Formula & Symmetry & measured & Functional & Formation energy [eV per atom] \\
\hline
CrNi4Pt7 & P-1 & - & DFT (r2SCAN) & -0.1 \\
SiH4Se & Amm2 & - & r²SCAN+rVV10 & -0.1 \\
HfZnGa$_6$ & P4/mmm & - & DFT (r2SCAN) & -0.1 \\
K$_3$HgF$_7$ & Cm & - & DFT (r2SCAN) & -2.1 \\
Rb$_2$Cd$_3$Cl$_8$ & C2/m & - & r²SCAN+rVV10 & -1.7 \\
Rb$_7$N$_{12}$Cl & R$\bar{3}$ & - & DFT (r2SCAN) & -0.4 \\
Sr$_2$Ca$_3$Mg$_4$ & P$\bar{3}$m1 & - & DFT (r2SCAN) & 0.0 \\
Mn$_3$Fe$_8$Si$_5$ & Pm$\bar{3}$m & - & DFT (r2SCAN) & -0.2 \\
Ba$_3$Ga$_2$Ge$_2$ & Immm & - & DFT (r2SCAN) & -0.7 \\
YFeCoP$_2$ & I$\bar{4}$m2 & - & DFT (r2SCAN) & -0.9 \\
Zn(NO$_3$)$_2$ & Pa$\bar{3}$ & formation enthalpy -483.7 kJ/mol (298 K) & DFT (r2SCAN) & -0.6 \\
InO$_2$H & Pnnm & - & DFT (r2SCAN) & -1.6 \\
TmCoSi$_2$ & Cmcm & - & DFT (r2SCAN) & -0.8 \\
BaSi6ON8 & Imm2 & - & DFT (r2SCAN) & -1.5 \\
GaSiTe & R$\bar{3}$m & - & r²SCAN+rVV10 & -0.3 \\
C$_2$H$_4$ONF & P$\bar{1}$ & - & r²SCAN+rVV10 & -0.7 \\